Computed values

compound, symmetry, case, method, remark, result, observed
HGaO2, R-3m, on the lattice of HAlO2, vdW-DF-C09, -, theoretical smallest direct gap 4.594 eV, "HGaO2 (α, orthorhombic, Pnma): optical gap = 5.27 eV (direct allowed, sol-gel film on quartz annealed at 300 C, UV-VIS absorption)"
BaSrIn4O8, Pm, -, LDA, doubtful: it includes the strain energy of another functional's geometry, energy of mixing from BaIn2O4 and SrIn2O4 in the P21/m structure 7.197 meV/atom, -
Na2CdZn3AlGaO8, P1, -, PBEsol, -, volume 12.7 Å³/atom, -
Y3Ru2Ni, P4/mmm, -, LDA, -, theoretical band gap 0.00 eV, -
AuNiS2, R-3m, -, SevenNet-l3i5 (machine-learned potential), -, lowest optical phonon at the zone centre (negative if imaginary) 74.87 cm⁻¹, -
CdLuAlSe3Te, P1, -, r2SCAN, -, formation energy -1.09 eV/atom, -
AlGa4N3O3, Pmm2, -, HSE06, -, shear modulus (Hill average) 55.37 GPa; Young's modulus (Hill average) 144.4 GPa; highest zone-centre vibration of the computed cell 879.5 cm⁻¹; energy of mixing from Al5N3O3 and Ga5N3O3 in the Pmm2 structure 39.61 meV/atom; Poisson's ratio (Hill average) 0.304; longitudinal speed of sound in a polycrystal 6.320 km/s, -
Cs2SrCd2S4, C2/m, -, r2SCAN, without LO-TO splitting, highest zone-center phonon 290 cm-1, -
MnMoS4 (manganese tetrathiomolybdate), P2/m, -, PBEsol+DMFT, -, theoretical band gap 0.00 eV, -
KNa3SiCN4, Cm, -, PET-OMat-S (machine-learned potential), doubtful: the cell and its end members may not have kept one structure, energy of mixing from K4SiCN4 and Na4SiCN4 in the C2/m structure 22.76 meV/atom, -
K2V2Br5Cl, Amm2, -, PBEsol, not the ground state; doubtful: the gap is so narrow that the bands may be crossed or inverted, theoretical band gap 0.09 eV, -
Ba4SeTe3, Cmmm, -0.8% biaxial strain in the (001) plane, r2SCAN, -, lattice constant a 9.773 Å; lattice constant b 13.81 Å; lattice constant c 4.949 Å; density 5.026 g/cm³; mean distance to the nearest neighbour 3.425 Å; shortest distance from Te to its first shell of neighbours 3.454 Å, -
YCo2P2, I4/mmm, -, OFR2, -, formation energy -1.06 eV/atom, -
Au (gold), -, +3% uniaxial strain along [001], WC, -, "resistivity times mean free path, ρλ (in the basal plane) 8.486 10⁻¹⁶ Ω m²; resistivity times mean free path, ρλ (along c) 8.319 10⁻¹⁶ Ω m²; uniaxial stress, positive in tension 1.548 GPa", -
Au2BrI, P-42_1m, "+1% uniaxial strain along [110], other dimensions held", HSE06+D3(BJ), -, "theoretical smallest direct gap 2.726 eV; energy relative to the unstrained cell 0.236 meV/atom; uniaxial stress, positive in tension 0.253 GPa", -
In2Al3PAs4, I-4m2, -, PBEsol, -, theoretical smallest direct gap 0.931 eV, -